Computed values

HfSSe (space group Cm) by HSE06+D3 -> calculated band gap 1.41 eV